SrAu<sub>2</sub>Ga<sub>2</sub> (Cmme), point defect Ge<sub>Ga</sub> (5-fold site), 1-in-12 replacement by r²SCAN+D3(BJ)-ATM → substitutional energy 0.19 eV
6R-TaS2 (R3m), Au substituting for Ta (site 1 of 2), 1 in 8 by r²SCAN+rVV10 → substitutional energy 4.77 eV
Ga4TeS3 (P3m1), Bi substituting for Te, 1 in 4 by MACE-MPA-0+D3(BJ) (machine-learned potential) → substitutional energy 0.95 eV
Zr<sub>2</sub>Ti<sub>3</sub>Si<sub>4</sub> (P2<sub>1</sub>/c), point defect In<sub>Si</sub> (next to 1 Si, 5 Ti and 3 Zr), 1-in-16 replacement by r2SCAN → substitutional energy 2.40 eV
Pt<sub>8</sub>Al<sub>2</sub>Si (P-1), point defect Ag<sub>Pt</sub> (10-fold site), 1-in-24 replacement by r2SCAN → substitutional energy 0.44 eV
TaW<sub>3</sub>S<sub>3</sub>Se<sub>5</sub> (P1), point defect Bi<sub>W</sub> (next to 1 S and 5 Se), 1-in-6 replacement by MS-B86bl (remark: doubtful: it includes the strain energy of another functional's geometry) → substitutional energy 4.98 eV
TiMnPtAl (F-43m), vanadium atom occupying a Ti lattice site, 1-in-8 replacement by r²SCAN+rVV10 → substitutional energy 1.29 eV
HfZrTiTe<sub>6</sub> (P3m1), point defect Y<sub>Hf</sub>, 1-in-4 replacement by HSE06+D3(BJ) → substitutional energy -0.68 eV
BaIrRhB<sub>2</sub> (I-4m2), point defect S<sub>B</sub>, 1-in-10 replacement by PET-MAD-S 1.6 (machine-learned potential) → substitutional energy -0.74 eV
Mg<sub>2</sub>InBi (Pmmn), point defect Cd<sub>In</sub>, 1-in-8 replacement by r2SCAN (remark: doubtful) → substitutional energy 0.12 eV
CaRhN (P42/mmc), Mn substituting for Rh, 1 in 8 by r2SCAN → substitutional energy -0.46 eV
titanite-type CaGe<sub>2</sub>O<sub>5</sub> (C2/c), point defect Zn<sub>Ge</sub> (6-fold site), 1-in-8 replacement by r²SCAN+D3(BJ)-ATM → substitutional energy 4.65 eV
vacancy-ordered double perovskite Rb2SnCl6 (Fm-3m), Ba substituting for Rb, 1 in 8 by PBEsol+D3(BJ) (remark: doubtful: it includes the strain energy of another functional's geometry) → substitutional energy -2.04 eV
Hf<sub>4</sub>C<sub>2</sub>SbTe (P-6m2), point defect Mo<sub>Sb</sub>, 1-in-4 replacement by HSE06 → substitutional energy 2.79 eV
Mo<sub>4</sub>Cr<sub>3</sub> (I4/mmm), point defect Sb<sub>Cr</sub> (8-fold site), 1-in-15 replacement by HSE06 (remark: doubtful) → substitutional energy 0.10 eV
BaSrGe3 (C2/c), Al substituting for Ge (site 2 of 3), 1 in 18 by r2SCAN → substitutional energy -0.13 eV